Computed values

Fe (110)/ML GaTe junction
functional: r2SCAN+rVV10
unrelaxed work of separation W_sep: 1.22 J m-2
monolayer–substrate separation: 2.43 Å
contact work function: 5.03 eV
vacuum level with the sheet relative to that without it: -0.854 eV

monolayer MoSSe (S side down) on Co(10-10)
functional: r2SCAN+rVV10
unrelaxed work of separation W_sep: 1.38 J m-2
monolayer–substrate separation: 1.95 Å
contact work function: 4.80 eV
vacuum level with the sheet relative to that without it: -0.600 eV

Hf (10-10)/ML SnSe2 junction
functional: r2SCAN+rVV10
remark: the sheet didn't stay whole
unrelaxed work of separation W_sep: 6.79 J m-2
monolayer–substrate separation: 1.45 Å
contact work function: 3.93 eV
vacuum level with the sheet relative to that without it: 1.75 eV

Al (100)/ML MoSSe (Se side down) junction
functional: r2SCAN+rVV10
unrelaxed work of separation W_sep: 0.407 J m-2
monolayer–substrate separation: 3.15 Å
contact work function: 4.42 eV
vacuum level with the sheet relative to that without it: 0.798 eV

Mo (100)/ML WSe2 junction
functional: r2SCAN+rVV10
unrelaxed work of separation W_sep: 1.50 J m-2
monolayer–substrate separation: 2.41 Å
contact work function: 3.92 eV
vacuum level with the sheet relative to that without it: 0.185 eV

TaS2/ML antimonene junction
functional: r2SCAN+rVV10
unrelaxed work of separation W_sep: 0.313 J m-2
monolayer–substrate separation: 3.26 Å
contact work function: 6.11 eV
vacuum level with the sheet relative to that without it: -1.01 eV

Ag (111)/ML GaS junction
functional: r2SCAN+rVV10
unrelaxed work of separation W_sep: 0.437 J m-2
monolayer–substrate separation: 2.89 Å
contact work function: 4.58 eV
vacuum level with the sheet relative to that without it: -0.544 eV

Ir (111)/ML BiOBr junction
functional: r2SCAN+rVV10
unrelaxed work of separation W_sep: 0.430 J m-2
monolayer–substrate separation: 3.10 Å
contact work function: 5.64 eV
vacuum level with the sheet relative to that without it: -0.774 eV

ZrTe2/ML HfSe2 junction
functional: r2SCAN+rVV10
unrelaxed work of separation W_sep: 0.239 J m-2
monolayer–substrate separation: 3.52 Å
contact work function: 5.03 eV
vacuum level with the sheet relative to that without it: 0.0493 eV

Ag (111)/ML MoSSe (Se side down) junction
functional: r2SCAN+rVV10
unrelaxed work of separation W_sep: 0.681 J m-2
monolayer–substrate separation: 2.80 Å
contact work function: 4.58 eV
vacuum level with the sheet relative to that without it: 0.394 eV

monolayer WSSe (S side down) on VS2
functional: r2SCAN+rVV10
unrelaxed work of separation W_sep: 0.343 J m-2
monolayer–substrate separation: 3.14 Å
contact work function: 5.69 eV
vacuum level with the sheet relative to that without it: -0.933 eV

Ru (0001)/ML MoSi2N4 junction
functional: r2SCAN+rVV10
unrelaxed work of separation W_sep: 0.503 J m-2
monolayer–substrate separation: 3.10 Å
contact work function: 5.00 eV
vacuum level with the sheet relative to that without it: -1.18 eV